{"compound": "InGaZnO4 in the amorphous state", "system": "O atom (bonded to 2 In and 1 Ga; 3.91 Å from the defect) at an O vacancy holding two H (charge 0; as two H on metals; the missing O was bonded to 2 In, 1 Ga and 1 Zn; nearest metals Ga at 2.1 Å, In at 2.2 Å, Zn at 2.3 Å, In at 2.5 Å and Zn at 3.2 Å)", "method": "HSE06 on r2SCAN geometries", "remark": "such values missed their lab check; a learned potential made the glass; the sign means little, as η is near 1", "¹⁷O quadrupole coupling C_Q (eQV_zz/h) [MHz]": 4.09}
{"compound": "YAuGe", "space_group": "P63mc", "system": "r2SCAN structure", "method": "PBEsol", "ballistic conductance per unit area across the (0001) plane [×10¹⁵ S/m²]": 0.0521, "ballistic conductance per unit area across the (10-10) plane [×10¹⁵ S/m²]": 0.0862, "ballistic conductance per unit area across the (11-20) plane [×10¹⁵ S/m²]": 0.0874, "ballistic conductance per unit area across the (10-11) plane [×10¹⁵ S/m²]": 0.0804}
{"compound": "gas-phase reaction between TaI5 and SiH3 yielding TaI4 and SiH3I by abstraction", "method": "CCSD(T)//ωB97X-D3(BJ)", "remark": "the same calculation in ωB97M-V missed its lab check on transition metals' reaction enthalpies; strong spin-orbit coupling is left out", "ΔrH(298 K) [kJ/mol]": -123.0}
{"compound": "the gas-phase dissociative ionization e⁻ + Mo(O)HCl → Mo(O)H + Cl⁺ + 2 e⁻", "method": "CCSD(T)//ωB97X-D3(BJ)", "remark": "not checked against measurements; some of this molecule's thresholds have a large triples correction", "thermodynamic threshold energy at 0 K [eV]": 17.58}
{"compound": "nickel disilicide (NiSi2)", "space_group": "Fm-3m, #225", "system": "unsupported 1.26-nm-thick nanosheet with (100) faces, made, 9 atomic planes thick, silicon outermost on each side", "method": "r2SCAN", "remark": "not checked against measurements", "excess energy with respect to bulk at 0 K with diamond-cubic silicon as the reference for surplus atoms [eV atom⁻¹]": 0.213, "excess energy per unit nominal surface area at 0 K with diamond-structure silicon as the reference for surplus atoms [J/m²]": 1.65}
{"compound": "pair of neutral Ne and Ge atoms in vacuum", "system": "lowest electronic state found, positive when Ge carries the partial positive charge", "method": "scalar-relativistic r2SCAN", "permanent dipole moment (PDM) at R = 0.15 Å [D]": -6.27, "permanent dipole moment (PDM) at R = 0.2 Å [D]": -5.79, "permanent dipole moment (PDM) at R = 0.25 Å [D]": -4.03, "permanent dipole moment (PDM) at R = 0.3 Å [D]": -2.86, "permanent dipole moment (PDM) at R = 0.35 Å [D]": -1.82, "permanent dipole moment (PDM) at R = 0.4 Å [D]": -0.32}
{"compound": "polar orthorhombic (Pca21) ZrO2 with Al on 6.25% of the cation sites and compensating vacancies on 1.56% of the O sites", "system": "(001) film at -1% biaxial strain, one quasi-random Zr30Al2O63 cell, lowest unconstrained path found for polarization reversal in 32 formula units", "method": "HSE06 on r2SCAN+rVV10 geometries", "theoretical energy gap (at the transition state) [eV]": 5.2}
{"compound": "MoSi2", "space_group": "I4/mmm", "system": "F on Si's site at the stacking fault on (110), with a shift of 1/4[1-11]", "method": "PBEsol on r2SCAN geometries", "remark": "not checked against measurements; a lower structure may be missing", "segregation energy at the site closest to the fault plane (negative = bound) [eV]": 0.047, "ΔE_seg (most favorable site near the fault, negative = segregation favored) [eV]": -0.016}
{"compound": "reaction Ru(CH2CHCHCH2)(PhEt)* + O* → Ru(cyclo[C(CH2CH2)CHCHCHCHCH])(CH2CHCHCH2)* + OH* on Ru(10-15)", "system": "PhEt: ethylbenzene", "method": "r2SCAN+rVV10//rev-vdW-DF2", "remark": "the same calculation in rev-vdW-DF2 missed its lab check; only an estimate, as no saddle converged; further bonds break past the saddle", "reaction barrier referenced to the separately adsorbed reactants [eV]": 1.83}
{"compound": "Mo(110) surface with a 1/2 ML (2×1) oxygen overlayer in threefold sites", "system": "N atom (bonded to 3 C; one of 2 alike) of intact adsorbed 1,3-dimethylimidazol-2-ylidene, surface coverage 0.89 nm⁻²", "method": "PBEsol ΔSCF on r2SCAN+rVV10 geometries", "remark": "its lab check passed, but had no case like this", "binding energy of the N 1s photoemission line (zero at the Fermi level, calibrated using one measured line) [eV]": 400.75}
{"compound": "a shorted capacitor of polar (Pca21) Hf0.5Zr0.5O2 (001) between W(110) electrodes", "system": "8 cation planes thick, ordered alloy, bcc W strained to fit the film, single domain, polarization counted from cubic fluorite, with Si in place of all the outermost cations at its top interface, at the top electrode", "method": "LDA on r2SCAN+rVV10 geometries", "remark": "the same calculation in r2SCAN+rVV10 missed its lab check; an interface reacted; includes any change in the interface's bonding", "change in electron Schottky barrier height on polarization reversal (P away from minus toward the electrode) [eV]": 0.46}
{"compound": "OH-covered a-SiO2 with 4.1 OH nm⁻²", "system": "reaction O-H* + SiH3(NSi2H6) → O-SiH2(NSi2H6)* + H2 (first ligand exchange), 1.45 nm² simulation cell", "method": "r2SCAN+rVV10", "remark": "one patch of a glass that a learned potential made", "difference in zero-point energy between the transition state and the adsorbed state [eV]": -0.14, "ZPE correction to the transition state energy, referenced to the separated reactants [eV]": -0.09, "ZPE shift of the initial-state adsorption energy (before reaction) [eV]": 0.05, "ZPE contribution to the overall reaction energy, with reactants and products both at infinite separation [eV]": -0.17}
{"compound": "clean NiSi(010) surface (indexed in Pnma with b as the shortest axis)", "system": "N atom (in C6H18N3Si; bonded to 2 C and Si, and to Si of the surface) of reacted SiH(NMe2)3 (split into C6H18N3Si (on Si) and H (on Ni)), surface coverage 0.89 nm⁻²", "method": "r2SCAN+rVV10", "remark": "the thin slab distorts; the surface is metastable, as it has a lower form; other products may be lower", "d(N–C) [Å]": 1.49, "d(N–Si) [Å]": 1.91, "d(N–Si_surf) [Å]": 1.97, "Δz above the uppermost heavy atom of the adsorbate-free surface [Å]": 2.0}
{"compound": "F on O's site in amorphous In2O3", "system": "at an O site originally bonded to In at 2.12 Å, In at 2.15 Å, In at 2.17 Å, In at 2.47 Å", "method": "r2SCAN", "remark": "a learned potential made the glass; not checked against measurements; one site in one model", "O-vacancy filling reaction energy vs. ½F2 (q_empty = 0, q_filled = +1, EF at CBM, favorable below zero) [eV]": -5.06, "O-vacancy filling reaction energy vs. ½F2 (q_empty = +2, q_filled = +1, EF at CBM, favorable below zero) [eV]": -3.97}
{"compound": "pair of neutral Xe and Ba atoms in vacuum", "system": "lowest-lying state found, measured from the free-atom dissociation limit", "method": "scalar-relativistic Hartree-Fock", "remark": "not checked against measurements", "energy relative to the separated atoms at R = 3.75 Å [eV]": 0.335, "energy relative to the separated atoms at R = 4 Å [eV]": 0.244, "energy relative to the separated atoms at R = 4.4 Å [eV]": 0.145}
{"compound": "otherwise H-passivated (110) surface of Si", "system": "band of the bend of SiH bonded to three Si (2 modes per cell) at the reacting site after the step SiH3* → SiH* + H2(g) (at two bonded surface atoms (Si-SiH3 and Si-H)), slab model with a cell area of 1.3 nm²", "method": "r2SCAN+rVV10", "remark": "the product may have lower forms", "minimum harmonic wavenumber among the band's modes [cm⁻¹]": 618, "ω_harm (highest mode of the band) [cm⁻¹]": 638}